Calculated properties

## Y4PtSe2S [P2/m]
r²SCAN results
avg. Bader charge (Y): 1.78 e
avg. Bader charge (Pt): -2.41 e
avg. Bader charge (Se): -1.53 e
avg. Bader charge (S): -1.64 e

## Rb3V2Cl2F5 [#139]
r2SCAN+U results
avg. Bader charge (Rb): 0.87 e
avg. Bader charge (V): 1.60 e
avg. Bader charge (Cl): -0.80 e
avg. Bader charge (F): -0.84 e

## YIr2Si2 [I4/mmm]
r²SCAN results
avg. Bader charge (Y): 1.79 e
avg. Bader charge (Ir): -1.65 e
avg. Bader charge (Si): 0.75 e

## SrCa2Pd2 [#15]
r²SCAN results
avg. Bader charge (Sr): 1.27 e
avg. Bader charge (Ca): 1.18 e
avg. Bader charge (Pd): -1.81 e

## K2Np2PuSe6 [#12]
r2SCAN+rVV10 results
avg. Bader charge (K): 0.81 e
avg. Bader charge (Np): 1.84 e
avg. Bader charge (Pu): 1.77 e
avg. Bader charge (Se): -1.18 e

## Nb2RuPdSn2 [#122]
r²SCAN results
avg. Bader charge (Nb): 1.24 e
avg. Bader charge (Ru): -1.30 e
avg. Bader charge (Pd): -1.33 e
avg. Bader charge (Sn): 0.07 e

## Ni7Si2Sb [I4/mmm]
r²SCAN results
avg. Bader charge (Ni): -0.21 e
avg. Bader charge (Si): 0.60 e
avg. Bader charge (Sb): 0.26 e

## Sc5As2S [#62]
r²SCAN results
avg. Bader charge (Sc): 1.23 e
avg. Bader charge (As): -2.09 e
avg. Bader charge (S): -2.00 e

## C10H18N2O6 [#4]
r2SCAN+rVV10 results
avg. Bader charge (C): 0.57 e
avg. Bader charge (H): 0.24 e
avg. Bader charge (O): -1.27 e
avg. Bader charge (N): -1.17 e

## C6H4CuN5 [#2]
r2SCAN+rVV10 results
avg. Bader charge (Cu): 0.79 e
avg. Bader charge (C): 0.35 e
avg. Bader charge (N): -0.65 e
avg. Bader charge (H): 0.08 e

## Li2VF6 [#136]
r2SCAN+U results
avg. Bader charge (Li): 0.92 e
avg. Bader charge (V): 2.45 e
avg. Bader charge (F): -0.72 e

## FeNiSb6 [#12]
r²SCAN results
avg. Bader charge (Fe): -0.11 e
avg. Bader charge (Ni): -0.28 e
avg. Bader charge (Sb): 0.06 e

## C42H30N2O2 [#2]
r2SCAN+rVV10 results
avg. Bader charge (C): 0.01 e
avg. Bader charge (H): 0.10 e
avg. Bader charge (O): -1.14 e
avg. Bader charge (N): -0.55 e

## Na3LiFeH6 [#166]
r²SCAN results
avg. Bader charge (Na): 0.82 e
avg. Bader charge (Li): 0.87 e
avg. Bader charge (Fe): 0.37 e
avg. Bader charge (H): -0.62 e

## FePdTeO6 [#102]
r2SCAN+U results
avg. Bader charge (Fe): 1.98 e
avg. Bader charge (Pd): 1.40 e
avg. Bader charge (Te): 3.39 e
avg. Bader charge (O): -1.13 e

## CsLiGa2H8 [#148]
r²SCAN results
avg. Bader charge (Cs): 0.85 e
avg. Bader charge (Li): 0.91 e
avg. Bader charge (Ga): 1.10 e
avg. Bader charge (H): -0.49 e